DFT results

formula & space group & method & result & measured \\
\hline
YZnAsO & #166 & GGA-PBEsol & density 5.989 g/cm³; mean distance to the nearest neighbour 2.320 Å; lattice constant a 3.921 Å; lattice constant c 30.63 Å; mean distance from the As site to its 4 nearest neighbours 2.471 Å & - \\
intermetallic La4Ir4NiPd & #12 & r²SCAN & density 11.55 g/cm³; mean distance to the nearest neighbour 2.713 Å; lattice constant a 9.634 Å; lattice constant b 5.645 Å; lattice constant c 8.895 Å; β of the conventional cell 117.7 ° & - \\
Cu2CaSiS3Se & #8 & r²SCAN & density 3.776 g/cm³; mean distance to the nearest neighbour 2.264 Å; lattice constant a 8.123 Å; lattice constant b 8.579 Å; lattice constant c 6.106 Å; β of the conventional cell 130.0 ° & - \\
Ni9In2Sb (nickel indium antimonide) & #164 & r²SCAN & density 9.677 g/cm³; mean distance to the nearest neighbour 2.593 Å; lattice constant a 5.224 Å; lattice constant c 6.386 Å; mean distance from In to its 12 nearest neighbours 2.616 Å; mean distance from Sb to its 12 nearest neighbours 2.600 Å & - \\
Ce2FeCo3P4 (cerium iron cobalt phosphide) & #21 & GGA-PBEsol & density 7.651 g/cm³; mean distance to the nearest neighbour 2.373 Å; lattice constant a 5.398 Å; lattice constant b 9.489 Å; lattice constant c 5.397 Å; mean distance from Fe to its 4 nearest neighbours 2.224 Å & - \\
PdCuSb2 (palladium copper antimonide) & #164 & r²SCAN & density 8.550 g/cm³; mean distance to the nearest neighbour 2.694 Å; lattice constant a 4.189 Å; lattice constant c 5.284 Å; mean distance from the Cu site to its 8 nearest neighbours 2.734 Å & - \\
intermetallic YAgAu2 & #123 & r²SCAN & density 12.04 g/cm³; mean distance to the nearest neighbour 3.013 Å; lattice constant a 4.524 Å; lattice constant c 3.981 Å; mean distance from the Ag site to its 12 nearest neighbours 3.075 Å & - \\
TlAlS2 (thallium aluminum sulfide) & #140 & r²SCAN & density 4.935 g/cm³; mean distance to the nearest neighbour 2.454 Å; lattice constant a 8.135 Å; lattice constant c 6.010 Å; mean distance from the Tl site to its 6 nearest neighbours 3.073 Å & - \\
CoGe & P6/mmm & r²SCAN & density 8.113 g/cm³; mean distance to the nearest neighbour 2.402 Å; lattice constant a 4.929 Å; lattice constant c 3.839 Å; mean distance from the Co site to its 10 nearest neighbours 2.435 Å & CoGe (Ni3Sn4 type, C2/m): density 8.24 g/cm³ (pycnometric) \\
LaMg2Ag4 & I4/mmm & r²SCAN & density 7.047 g/cm³; mean distance to the nearest neighbour 2.841 Å; lattice constant a 7.178 Å; lattice constant c 5.661 Å; mean distance from the La site to its 20 nearest neighbours 3.544 Å & - \\
MgCu2S2Se & #119 & GGA-PBEsol & density 4.161 g/cm³; mean distance to the nearest neighbour 2.282 Å; lattice constant a 3.836 Å; lattice constant c 15.97 Å; mean distance from the Cu site to its 4 nearest neighbours 2.293 Å & - \\
CaPtBN & #129 & GGA-PBEsol & density 8.078 g/cm³; mean distance to the nearest neighbour 1.841 Å; lattice constant a 3.749 Å; lattice constant c 7.606 Å; mean distance from the Pt site to its 4 nearest neighbours 2.251 Å & - \\
Li2MgSnSe2Te2 & #5 & r²SCAN & density 4.090 g/cm³; mean distance to the nearest neighbour 2.599 Å; lattice constant a 13.79 Å; lattice constant b 6.111 Å; lattice constant c 6.081 Å; β of the conventional cell 115.4 ° & - \\
Si2Te5 & #12 & r²SCAN & density 4.963 g/cm³; mean distance to the nearest neighbour 2.639 Å; lattice constant a 13.26 Å; lattice constant b 4.760 Å; lattice constant c 8.902 Å; β of the conventional cell 124.2 ° & - \\
La2GaSn2Ge (lanthanum gallium tin germanide) & #187 & r²SCAN & density 6.768 g/cm³; mean distance to the nearest neighbour 2.920 Å; lattice constant a 4.637 Å; lattice constant c 8.666 Å; mean distance from the Sn site to its 3 nearest neighbours 2.677 Å & - \\
BeCuAgSnTe4 & #82 & r²SCAN & density 5.879 g/cm³; mean distance to the nearest neighbour 2.556 Å; lattice constant a 6.182 Å; lattice constant c 11.97 Å; mean distance from Cu to its 4 nearest neighbours 2.588 Å; mean distance from Ag to its 4 nearest neighbours 2.770 Å & - \\
Al2Ga3P4Sb & #160 & r²SCAN & density 3.850 g/cm³; mean distance to the nearest neighbour 2.387 Å; lattice constant a 3.956 Å; lattice constant c 48.57 Å; mean distance from the Ga site to its first shell of neighbours 2.421 Å & - \\
intermetallic ScYIr4 & #216 & r²SCAN & density 14.49 g/cm³; mean distance to the nearest neighbour 2.782 Å; lattice constant a 7.452 Å; mean distance from the Sc site to its 16 nearest neighbours 3.123 Å & - \\
Ca6Pd2SbAu3 & #71 & r²SCAN & density 6.791 g/cm³; mean distance to the nearest neighbour 3.057 Å; lattice constant a 5.053 Å; lattice constant b 7.340 Å; lattice constant c 15.37 Å; mean distance from Pd to its 8 nearest neighbours 3.114 Å & - \\
NbZn & P21/m & r²SCAN & density 8.233 g/cm³; mean distance to the nearest neighbour 2.718 Å; lattice constant a 2.834 Å; lattice constant b 4.514 Å; lattice constant c 5.005 Å; β of the conventional cell 94.18 ° & - \\
La2Y2O (lanthanum yttrium oxide) & #123 & r²SCAN & density 5.803 g/cm³; mean distance to the nearest neighbour 2.714 Å; lattice constant a 5.416 Å; lattice constant c 4.601 Å; mean distance from La to its 2 nearest neighbours 2.708 Å; mean distance from Y to its 2 nearest neighbours 2.927 Å & - \\
GaAl2BAs4 & R3m & r²SCAN & density 4.373 g/cm³; mean distance to the nearest neighbour 2.313 Å; lattice constant a 3.864 Å; lattice constant c 38.24 Å; mean distance from the As site to its first shell of neighbours 2.369 Å & - \\
In4P3Sb & #160 & r²SCAN & density 5.003 g/cm³; mean distance to the nearest neighbour 2.587 Å; lattice constant a 4.286 Å; lattice constant c 42.19 Å; mean distance from the Sb site to its 4 nearest neighbours 2.756 Å & - \\
Pb6SiO8 & #216 & r²SCAN & density 7.705 g/cm³; mean distance to the nearest neighbour 1.999 Å; lattice constant a 10.64 Å; mean distance from Pb to its 2 nearest neighbours 2.173 Å & - \\